Q: What does r²SCAN+rVV10 give for H adsorbed on clean Ir(111), coverage 15.7 nm⁻² (0.76 nm² surface cell)?
A: The q_Ir from Bader analysis before modification, averaged over surface Ir that will bond to 1 added H is -0.07 e, the final-state mean Bader charge of surface iridium bonded to 1 added H is 0.06 e, the mean Ir–Ir back-bond length before modification, for back bonds that stay intact, surface Ir bonded to 1 of the added H is 2.699 Å and the ⟨d(Ir–Ir)⟩ of the intact back bonds after modification for surface Ir bonded to 1 of the added H atoms is 2.703 Å.

Task: estimate the rev-vdW-DF2 result for Zn_3 supported on β-Si3N4 (10-10) with 4.5 NH2 per nm² and 4.5 NH per nm² (lowest-lying isomer found, unreacted with the support) (remark: the same calculation in r2SCAN+rVV10 missed its lab check).
Answer: Eb/n relative to isolated adatoms (positive = attractive) 0.04 eV, single-atom removal energy, referenced to an isolated adatom on the surface 0.07 eV, formation energy per atom with respect to bulk metal 0.86 eV and cluster binding energy per atom with respect to atoms in vacuum (> 0 if bound) 0.24 eV